GdRbS2 (space group R-3m), (11-20)-oriented surface, film thickness 8.1 Å by PBEsol => surface energy 0.63 J/m²
Hf2V2CN3 (space group C2/m), (010) surface, 7.7 Å film by PET-OMAD-S (machine-learned potential) => surface energy 2.58 J/m²
HfPtSi (space group Pnma), (001)-oriented surface, film thickness 15.0 Å by MACE-MPA-0 (machine-learned potential) => surface energy 2.09 J/m²
Ge2Pt (space group Pnnm), (010)-oriented surface, film thickness 12.4 Å by PET-OMat-S (machine-learned potential) => surface energy 0.91 J/m²
Al3NbTi2 (space group P-3m1), (10-10)-oriented surface, film thickness 7.8 Å by MACE-MPA-0 (machine-learned potential) => surface energy 1.67 J/m²
SiTi (space group Cmmm), (100)-oriented surface, film thickness 5.4 Å by PBEsol => surface energy 1.83 J/m²
LaTiSi2 (space group Pmn21), (110) surface, 10.1 Å film by PET-OMat-S (machine-learned potential) => surface energy 0.92 J/m²
Mo5Ti (space group P2/m), (100)-oriented surface, film thickness 10.9 Å by PBE (remark: doubtful: it includes the strain energy of another functional's geometry) => surface energy 3.19 J/m²
PtZnZr4 (space group C2/m), (100)-oriented surface, film thickness 10.9 Å by PET-OMAD-S (machine-learned potential) => surface energy 1.99 J/m²
InBP2 (space group P3m1), (11-20) surface, 5.5 Å film by SevenNet-0 (machine-learned potential) => surface energy -0.13 J/m²
V4GaS8 (space group F-43m), (001) surface, 14.4 Å film by r2SCAN (remark: doubtful: it includes the strain energy of another functional's geometry) => surface energy 0.37 J/m²
CoNiAl2 (space group P21), (001) surface, 4.6 Å film by EAM (force field) => surface energy 2.57 J/m²
Co (space group Fm-3m), (110) surface, 11.0 Å film by PBE (remark: doubtful: it includes the strain energy of another functional's geometry) => surface energy 2.47 J/m² [observed: Co (Fm-3m): mean surface energy 1.95 J/m² (solid at melting point)]
Al2Ni3Sb2 (space group Cm), (010)-oriented surface, film thickness 3.9 Å by PET-OMat-S (machine-learned potential) => surface energy 1.10 J/m²
wurtzite InN (space group P6_3mc), (10-10)-oriented surface, film thickness 9.2 Å by LDA (remark: doubtful: it includes the strain energy of another functional's geometry) => surface energy 1.49 J/m²
PbSnO2 (space group R3m), (11-20) surface, 3.8 Å film by PBE => surface energy -0.14 J/m²
Ba (space group Fm-3m), (111) surface, 7.1 Å film by r2SCAN => surface energy 0.31 J/m²
Ge2PbSn (space group Pmn2_1), (100)-oriented surface, film thickness 8.8 Å by r2SCAN+D3(BJ) (remark: doubtful: it includes the strain energy of another functional's geometry) => surface energy 0.81 J/m²
F2Mg (space group Pa-3), (001)-oriented surface, film thickness 4.9 Å by PBEsol => surface energy 0.79 J/m²
CdZn2Te3 (space group P3m1), (11-20) surface, 4.3 Å film by SevenNet-0 (machine-learned potential) => surface energy 0.13 J/m²
BiIn (space group P6_3/mmc), (10-10)-oriented surface, film thickness 7.2 Å by PBE+D3(BJ) (remark: doubtful: it includes the strain energy of another functional's geometry) => surface energy 0.43 J/m²
fcc Ti, (001)-oriented surface, film thickness 16.2 Å by r2SCAN (remark: doubtful: it includes the strain energy of another functional's geometry) => surface energy 1.75 J/m² [observed: Ti (P63/mmc): mean surface energy 1.7 J/m²]
CoNi2Cu3 (space group Pmmm), (110) surface, 4.1 Å film by EAM (force field) => surface energy 1.65 J/m²
CsNiCl3 (space group P63/mmc), (11-20) surface, 7.1 Å film by PBEsol => surface energy 0.17 J/m²
MoW (space group C2/m), (100)-oriented surface, film thickness 13.3 Å by PET-MAD-S 1.6 (machine-learned potential) => surface energy 3.25 J/m²
CoN (space group F-43m), (110)-oriented surface, film thickness 6.0 Å by PET-OMat-S (machine-learned potential) => surface energy 1.13 J/m²
zinc-blende AsB, (110)-oriented surface, film thickness 15.2 Å by revPBE (remark: doubtful: it includes the strain energy of another functional's geometry) => surface energy 1.34 J/m²
ferroelectric orthorhombic O2Zr, (100)-oriented surface, film thickness 7.9 Å by PBEsol (remark: doubtful: the cells may differ in a second way, such as a distortion that only some of them made, so their differences needn't come from the stated change) => surface energy 1.37 J/m² [observed: O2Zr (monoclinic, P21/c): mean surface energy 1.9 J/m² (surface enthalpy, derived from experimental data)]
Ti2Ni2GeSi (space group Pmn21), (100) surface, 7.3 Å film by MACE-MPA-0 (machine-learned potential) => surface energy 2.24 J/m²
C11b Si2W, (001)-oriented surface, film thickness 3.9 Å by AM05 (remark: doubtful: it includes the strain energy of another functional's geometry) => surface energy 2.72 J/m²
PtRh (space group R-3m), (10-10)-oriented surface, film thickness 3.9 Å by PBE => surface energy 2.18 J/m²
CNa (space group I4_1/acd), (110)-oriented surface, film thickness 4.7 Å by AM05 (remark: doubtful: it includes the strain energy of another functional's geometry) => surface energy 0.41 J/m²